First-principles data

formula	space group	lab value	functional	formation enthalpy [eV per atom]
hexagonal PbSe	No. 194	PbSe (Fm-3m): formation enthalpy = -102.9 kJ/mol, or -0.5332 eV/atom (298 K)	r²SCAN+rVV10	-0.57